Computed values

## MnInTaO6 (P42nm)
r2SCAN+U and HSE06 results
largest squared electromechanical coupling factor for thickness-shear vibration: 0.6 %
maximum effective transverse piezoelectric stress constant of a clamped thin film: 0.38 C/m2
energy-harvesting figure of merit FOM_max: 0.76 GPa

## GaInMg₃O₆ (R3m, rhombohedral)
r2SCAN results
largest squared electromechanical coupling factor for thickness-shear vibration: 1.4 %
maximum effective transverse piezoelectric stress constant of a clamped thin film: 0.32 C/m2
energy-harvesting figure of merit FOM_max: 1.2 GPa

## ZnCdO₂ (P3m1, trigonal)
r2SCAN results
largest squared electromechanical coupling factor for thickness-shear vibration: 19.8 %
maximum effective transverse piezoelectric stress constant of a clamped thin film: 1.41 C/m2
energy-harvesting figure of merit FOM_max: 18.4 GPa

## tetragonal VPbO₃
r2SCAN+U and HSE06 results
largest squared electromechanical coupling factor for thickness-shear vibration: 13.7 %
maximum effective transverse piezoelectric stress constant of a clamped thin film: 0.64 C/m2
energy-harvesting figure of merit FOM_max: 2.6 GPa